Computed values

According to r²SCAN, ZrTaNi₄ (space group F4̄3m, cubic) has a formation energy of -0.27 eV/atom.